Simulation summary

monoclinic zirconia, Zr-site Ru, charge state 0, total spin 1, approximate point group C1
functional: PBEsol on HSE06 geometries
net spin magnetization summed over all O sites: 0.52 electrons
net spin magnetization summed over all Ru sites: 1.43 electrons
net spin magnetization summed over all Zr sites: 0.05 electrons

zircon-type ZrSiO$_4$, silicon–oxygen divacancy, -1 charge state, S = 1/2, symmetry close to C1
functional: DD-PBE0 on HSE06 geometries
remark: this charge is never the stable one
net spin magnetization summed over all O sites: 1.00 electrons
net spin magnetization summed over all Si sites: 0.01 electrons
net spin magnetization summed over all Zr sites: -0.01 electrons

antiferrodistortive strontium titanate, Ti-site Os, +3 charge state, S = 1/2, symmetry close to C1
functional: r2SCAN on HSE06 geometries
remark: some of the distortion may be the host's own
net spin magnetization summed over all O sites: 0.40 electrons
net spin magnetization summed over all Os sites: 0.56 electrons
net spin magnetization summed over all Sr sites: 0.01 electrons
net spin magnetization summed over all Ti sites: 0.02 electrons

rutile titanium dioxide (P4$_2$/mnm), Ti-site Rh, +2 charge state, S = 3/2, symmetry close to C2
functional: r2SCAN on HSE06 geometries
remark: the ground state is unsure
net spin magnetization summed over all O sites: 1.77 electrons
net spin magnetization summed over all Rh sites: 1.28 electrons
net spin magnetization summed over all Ti sites: -0.06 electrons

alpha-quartz SiO2 (P3221), P on Si's site next to Zr on Si's site, charge 0, spin 1/2, about C1 symmetry
functional: PBEsol on HSE06 geometries
remark: this charge is never the stable one
net spin magnetization summed over all O sites: 0.44 electrons
net spin magnetization summed over all P sites: 0.52 electrons
net spin magnetization summed over all Si sites: 0.03 electrons
net spin magnetization summed over all Zr sites: 0.00 electrons